Computed values

GGA-PBEsol gives GaIr2Sr2Ge (P4mm) a formation energy of -0.6 eV/atom. r2SCAN+rVV10 gives Cd5NiO6 (C2/m) a formation energy of -1.2 eV/atom. HSE06 hybrid DFT predicts that AlCuAg (Fmmm) has a formation energy of 0.0 eV/atom. mBEEF gives Sn4S5 (I4/m) a formation energy of -0.3 eV/atom. r2SCAN meta-GGA predicts that Be2Si2PSb3 (C2) has a formation energy of -0.1 eV/atom. PET-MAD-S 1.6 (machine-learned potential) predicts that ZnZr2Mg (P4/mmm) has a formation energy of -0.1 eV/atom. OFR2 predicts that NbPdZn2 (P4/mmm) (remark: doubtful: it relaxed to a cell whose proportions differ from the given one's by over 8%) has a formation energy of -0.3 eV/atom. optB86b-vdW gives MoSi2-type PdTi2 a formation energy of -0.5 eV/atom. r2SCAN meta-GGA predicts that CaGeF6 (R-3) has a formation energy of -3.3 eV/atom. DFT-LDA predicts that Al2IrY (Cmcm) has a formation energy of -0.9 eV/atom. SOGGA gives Ru3Mn3Nb2TaTi3 (Cmm2) a formation energy of -0.4 eV/atom. GAM gives Sr2P (I41/amd) a formation energy of -0.4 eV/atom.